Calculated properties

According to PBE+D3, the neutral point defect Cuᵢ in zinc-blende gallium bismide (32-atom cell) has an electronic DOS in a window of about ±0.4 eV centered on the Fermi energy of 0.154 states/eV per atom. According to DFT-LDA, the neutral point defect V_Sn (site 5 of 5) in SiSn in Cm (30-atom cell) has an electronic DOS in a window of about ±0.4 eV centered on the Fermi energy of 0.219 states/eV per atom.